crystal  symmetry  system  functional  remark  result
RhAl  #221  free-standing 0.81 nm diameter [111] nanowire, 20 atoms per repeat, as Al10Rh10, 300 K, current along the wire  PBEsol on rescaled r2SCAN geometries  not checked against measurements  ballistic conductance at -0.2 eV relative to the Fermi level 3.47 G₀; ballistic conductance at -0.1 eV relative to the Fermi level 3.93 G₀; ballistic conductance at +0.1 eV relative to the Fermi level 3.88 G₀; ballistic conductance at +0.2 eV relative to the Fermi level 4.52 G₀
WC  P-6m2  free-standing 1.21 nm diameter [2-1-10] nanowire, 32 atoms per repeat, as W16C16, 300 K, current along the wire  PBEsol on rescaled r2SCAN geometries  not checked against measurements; functionals differ widely on its moments; its moments gain little, and may vanish with more k-points  ballistic conductance 8.51 G₀; area-specific ballistic conductance G<sub>bal</sub>/A 0.580 ×10¹⁵ S/m²; area-normalized ballistic conductance relative to bulk 1.91; electrical conductivity normalized to the bulk value for the same constant relaxation time 1.15; majority-spin fraction of the ballistic conductance 48 %
RuAl  Pm-3m  free-standing 0.44 nm diameter [111] nanowire, 6 atoms per repeat, as Al3Ru3, 300 K, current along the wire  PBEsol on rescaled r2SCAN geometries  not checked against measurements  ballistic conductance 2.02 G₀; area-specific ballistic conductance G<sub>bal</sub>/A 1.02 ×10¹⁵ S/m²; area-normalized ballistic conductance relative to bulk 0.733; electrical conductivity normalized to the bulk value for the same constant relaxation time 0.528; majority-spin fraction of the ballistic conductance 50 %
Os  P63/mmc  free-standing 0.95 nm diameter [10-10] nanowire, 24 atoms per repeat, 300 K, current along the wire  PBEsol + non-self-consistent spin-orbit coupling on rescaled r2SCAN geometries  not checked against measurements; functionals differ widely on its moments; run without spin, though it may be magnetic  ballistic conductance at -0.2 eV relative to the Fermi level 4.46 G₀; ballistic conductance at -0.1 eV relative to the Fermi level 4.98 G₀; ballistic conductance at +0.1 eV relative to the Fermi level 4.68 G₀; ballistic conductance at +0.2 eV relative to the Fermi level 4.56 G₀